Calculations on Na4Mn4PAs3 in No. 25 with r²SCAN+rVV10 (remark: doubtful: it includes the strain energy of another functional's geometry) yield a formation energy of -0.40 eV per atom.
With PBEsol, we obtain for NiCu3 in Cmmm a formation energy of 0.05 eV per atom.
With MACE-MPA-0 (machine-learned potential), we obtain for TiMoSSe3 in P3m1 (remark: doubtful: it includes the strain energy of another functional's geometry) a formation energy of -0.84 eV per atom.
Calculations on LaNiZnSi in Cmmm with r²SCAN yield a formation energy of -0.60 eV per atom.
Calculations on ZrVMo2 in No. 10 with PET-OMat-S (machine-learned potential) yield a formation energy of 0.07 eV per atom.
With PET-OMat-S (machine-learned potential), we obtain for MoAs2 in No. 12 (C2/m symmetry prior to optimization) a formation energy of -0.24 eV per atom.
Calculations on Pt2TiSi in No. 26 with PBE yield a formation energy of -0.80 eV per atom.
Calculations on TiSi in No. 65 with PBE yield a formation energy of -0.53 eV per atom. In experiments on TiSi (Pnma), the formation enthalpy is -39.2 kcal/mol, or -0.85 eV/atom (298 K).
Calculations on MgBi2CrO6 in No. 146 with PBE+U yield a formation energy of -2.05 eV per atom.
Calculations on TaNbC2 in No. 164 with RPBE (remark: doubtful: it includes the strain energy of another functional's geometry) yield a formation energy of -0.64 eV per atom.
Calculations on InB5N5Sb in P3m1 with rVV10 yield a formation energy of -0.11 eV per atom.
Calculations on MgS in No. 216 with PBE yield a formation energy of -1.44 eV per atom. In the lab, MgS (Fm-3m) shows a formation enthalpy of -346 kJ/mol, or -1.793 eV/atom (298.15 K).